Simulation summary

| crystal | symmetry | system | method | atomic volume [Å^3/atom] |
|---|---|---|---|---|
| tetragonal ordered Ga₀.₂₅Al₀.₇₅Te | I-42m | - | GGA-PBEsol | 25.7 |
| trigonal Mo₃S₃Se₅W | P3m1 | - | PET-MAD-S 1.6+D3(BJ) (machine-learned potential) | 19.5 |
| tetragonal Ga₂SbTi₂Y | P4mm | at 2 GPa | AM05 | 19.5 |
| Na6CS | Pmmm | - | PET-OMAD-S (machine-learned potential) | 26.4 |